| Crystal | Symmetry | Theory | Near-Fermi-level density of states (DOS, window half-width ≈ 0.2 eV) [states/eV per atom] |
|---|---|---|---|
| Ni2Cu2InSb | No. 187 | WC | 0.259 |
| CsInCuSe2 | Cmme | GAM | 0.640 |